First-principles data

Task: estimate the r2SCAN result for monoclinic BeSnPSb in Cc, #9.
Answer: E_form -0.14 eV/atom

Task: estimate the MACE-MPA-0 (machine-learned potential) result for Fe3Se in Cmcm.
Answer: E_form 0.15 eV/atom

Q: What does PBEsol give for Zr3Hf2TiGe2P in Amm2 (Amm2 order with 67% unlike pairs)?
A: The D(E) averaged from about 0.4 eV below to about 0.4 eV above E_F is 0.457 states/eV per atom.

Task: estimate the HSE06 result for monoclinic Ca3Cu3Ga6Sn2Si in C2, #5 (pressure: 9 GPa).
Answer: D(E) averaged from about 0.4 eV below to about 0.4 eV above E_F 0.169 states/eV per atom

Q: What does PBEsol give for Sr4Pd2Au in R3m (R3m order with 75% unlike pairs)?
A: The E_form is -0.49 eV/atom.

Task: estimate the r2SCAN result for orthorhombic Mg4La2AuAg in Amm2, #38 (ε_biax = +3.6% in the (010) plane).
Answer: unit-cell edge length a 8.443 angstrom, unit-cell parameter b 13.24 angstrom, unit-cell edge length c 10.95 angstrom, mass density 5.530 g/cm^3, average nearest-neighbor distance ⟨d_NN⟩ 2.943 angstrom and shortest center-to-vertex distance in the Ag coordination polyhedron 2.870 angstrom

Q: What does r2SCAN-L give for cubic MoTlBr6 in Fm-3m, #225?
A: The D(E) averaged from about 0.2 eV below to about 0.2 eV above E_F is 0.952 states/eV per atom, the spin polarization ratio near the Fermi energy is 100 % and the highest spin moment of any atom is 0.967 μ_B.

Task: estimate the optB88-vdW result for trigonal LaYZn2Ga2 in P-3m1, #164 (with the lattice vectors of SrYZn2Ga2).
Answer: D(E) averaged from about 0.2 eV below to about 0.2 eV above E_F 0.529 states/eV per atom